Simulation summary

Mg3CdTe4 (space group Pmn21), (010) surface, against: water
functional: band alignment (HSE06, as a correction to r²SCAN+rVV10)
remark: about 0.4 eV less on a face of like energy
band-edge overpotential for oxygen evolution χ(O₂) at pH 7 (HSE06): 1.02 eV

(111)-oriented BaSrZnTeO$_{6}$ surface (space group F$\bar{4}$3m, cubic), against: water
functional: band alignment (HSE06, as a correction to r²SCAN+rVV10)
remark: from the mean of two faces 0.5 eV apart; about 1.4 eV more on a face of like energy; the crystal distorts in a learned potential
band-edge overpotential for oxygen evolution χ(O₂) at pH 7 (HSE06): 0.71 eV

(111)-oriented Ba$_{2}$ZnTeO$_{6}$ surface (space group Fm$\bar{3}$m, cubic), against: water
functional: band alignment (HSE06, as a correction to r²SCAN+rVV10)
remark: about 1.4 eV more on a face of like energy
band-edge overpotential for oxygen evolution χ(O₂) at pH 7 (HSE06): 0.52 eV